We ran r2SCAN+rVV10 on an MFM capacitor at V = 0 (film: Pca21 Hf0.5Zr0.5O2 (001), both electrodes: Mo (110)) (8 cation planes thick, ordered alloy, bcc Mo strained to fit the film, single domain, polarization counted from cubic fluorite, with Si in place of all the outermost cations at its top interface) (remark: not checked against measurements; an interface reacted) and found that its interface-averaged electron Schottky barrier in the up-polarized state minus that in the down-polarized state is -0.30 eV, its [E(P↑) − E(P↓)]/A is 0.26 J/m² and its first-order offset voltage applied to the top electrode to make P_up and P_down equally stable is -0.26 V.
When an MFM capacitor at V = 0 (film: Pca21 Hf0.5Zr0.5O2 (001), both electrodes: W (110)) (8 cation planes thick, ordered alloy, bcc W strained to fit the film, abrupt single-domain model, polarization counted from cubic fluorite, with 1 O removed for each outermost cation at its top interface) is calculated with TASK on r2SCAN+rVV10 geometries (remark: not checked against measurements), the interface-averaged electron Schottky barrier in the up-polarized state minus that in the down-polarized state is -0.94 eV.